DFT results

## Ta3W2Mo in P4/mmm
HSE03 results
lowest optical-branch frequency at the BZ center (negative for an imaginary mode): 60.54 cm⁻¹

## MgScIrRh in No. 216
PET-OMAD-S (machine-learned potential) results
bulk modulus B_0: 146 GPa

## Pb2LaNbO6 in No. 87
r2SCAN results
E_form: -2.4 eV/atom

## SrNiSn2Ge in No. 107
HSE06 results
mean atomic volume: 22 A^3/atom

## ZrNb2MoS8 in No. 156
vdW-DF-cx results
remark: doubtful: it includes the strain energy of another functional's geometry
E_form: -1.3 eV/atom

## La4Ni3PtBi4 in No. 215
mTASK results
average electron effective mass: 0.05 m₀

## CaPbC4N4S4 in No. 5
BEEF-vdW results
theoretical direct gap E_g,dir: 2.909 eV

## AuCuGa4 in No. 123
PET-OMat-S (machine-learned potential) results
lowest optical-branch frequency at the BZ center (negative for an imaginary mode): 66.49 cm⁻¹

## BaSr3Ge2Se8 in Pm
PBEsol results
theoretical E_g: 1.2 eV

## Mo3Cu in No. 10, lattice fixed to that of Mo3Ag
HSE06 results
mean density of states in a window of roughly ±0.2 eV centred on E_F: 0.567 states/eV per atom
average v_F: 4.502 10⁵ m/s

## tetragonal SiS2 in I-42d, -0.8% biaxial strain in the (001) plane
r2SCAN results
total energy per atom referenced to zero strain: 0.282 meV atom⁻¹
average in-plane stress (σ_xx + σ_yy)/2 (tensile > 0): -0.213 GPa

## GdYIr3Ga in No. 160, at 12 GPa
r2SCAN results
mean atomic volume: 17 A^3/atom

## CrCo2Al in No. 225, +2% equibiaxial strain in (001)
LDA results
magnetic moment: 0.8 μ_B/atom
lab value: unstrained CrCo2Al (Fm-3m): saturation moment per atom = 0.388 μB (ground state)

## In6Te3SeS2 in No. 1
r2SCAN+D3(BJ) results
theoretical E_g: 1.0 eV

## B2PAs in No. 26, +2.4% equibiaxial strain in (001)
r2SCAN results
total energy per atom referenced to zero strain: 18.76 meV atom⁻¹
average in-plane stress (σ_xx + σ_yy)/2 (tensile > 0): 9.413 GPa

## AgAlSnS4 in No. 82
r2SCAN results
mean atomic volume: 24 A^3/atom

## Zr2P2TeSe in No. 44
HISS+SOC results
theoretical E_g: 0.0 eV

## EuMoCoP2 in No. 119
MACE-MPA-0 (machine-learned potential) results
remark: without LO-TO splitting
highest optical phonon frequency at Γ: 380 cm⁻¹

## MoSi2-type Cr2Al, [100] axis strained uniaxially by +2%
LDA results
lowest optical-branch frequency at the BZ center (negative for an imaginary mode): 228.8 cm⁻¹

## LuZrZnCd in No. 139
PBEsol results
bulk modulus B_0: 89 GPa

## Cd3Ga3Bi3SeS2 in No. 8
r2SCAN+D4+SOC results
mean density of states in a window of roughly ±0.4 eV centred on E_F: 0.036 states/eV per atom

## Cd2Hg2SeTe3 in No. 156
PBEsol results
lowest optical-branch frequency at the BZ center (negative for an imaginary mode): 19.98 cm⁻¹
lattice contribution to the thermal conductivity normal to the c axis at 300 K: 1.386 W/(m K)

## InGa3TeSe2S in No. 8
r2SCAN+D3(BJ) results
theoretical density: 4.960 g cm⁻³
average nearest-neighbor distance: 2.467 angstrom
a: 16.86 angstrom
b lattice parameter: 3.857 angstrom
length of lattice vector c: 6.689 angstrom
β (conventional cell): 99.10 deg

## CsLaPbF6 in P3
r2SCAN results
remark: doubtful
average electron effective mass: 1.70 m₀